Computed values

* K2NiWO2(PO4)2 [#92]: r²SCAN+U shifted to the HSE06 gap energy at which direct absorption first reaches 1 per micrometre 4.42 eV, computed absorption onset energy minus bandgap 0.06 eV, energy at which direct absorption first reaches 10 per micrometre 4.82 eV, absorption coefficient at 589 nm from direct transitions 0.00 per μm, photovoltaic efficiency limit of a 0.5 μm film from direct optical transitions 0.0 %
* ordered MoTe1.5Se0.5 [#6]: r²SCAN+rVV10 EFG tensor eigenvalue V_zz for Se -9.27 ×10²¹ V/m², Se quadrupolar asymmetry parameter η_Q 0.09
* ZnPdScO4 [#15]: r2SCAN spacing between the uppermost valence band and the next one of like spin 0.00 eV
* Sr3Fe2WO9 [#12]: r²SCAN+U largest sphere-integrated spin magnetisation 3.92 μB
* V5MoRu4 [#123]: r2SCAN computed band gap 0.00 eV
* Pt9SnSb2 [#10]: r2SCAN ε_2^inter(0.5 eV) 49, ε_2^inter(0.75 eV) 35, ε_2^inter(1 eV) 23, ε_2^inter(1.25 eV) 19, ε_2^inter(1.5 eV) 21, ε_2^inter(2 eV) 36
* CaSnS2F [#129]: r²SCAN+rVV10 (remark: metallic, and in good metals electrons carry most of the heat) bulk-to-shear modulus ratio 1.96, longitudinal wave speed c_L 4.86 km/s, transverse sound velocity 2.68 km/s, average speed of sound 2.99 km/s, Debye temperature (Θ_D) 328 K, minimum lattice thermal conductivity κ_min 0.78 W m⁻¹ K⁻¹
* half-Heusler GdPdBi: r²SCAN+rVV10 average partial charge on gadolinium by Bader partitioning 1.58 e, average partial charge on palladium by Bader partitioning -1.00 e, average partial charge on bismuth by Bader partitioning -0.58 e
* RhPd6Ag [#123]: r2SCAN R at λ = 450 nm 67 %, R at λ = 550 nm 69 %, R at λ = 633 nm 72 %, R at λ = 650 nm 72 %
* KFeCl2F [#123]: r²SCAN+U electron effective mass in the ab plane 0.87 m_e, m_e*[001] 1.6 m_e
* Ag6CuS4 [#5]: r2SCAN volume 18.7 Å³/atom
* C11H14N2O5 [P21]: r²SCAN+rVV10 N 2p orbital occupancy per atom 3.6, mean energy of the filled nitrogen 2p states measured from the valence band edge -5.87 eV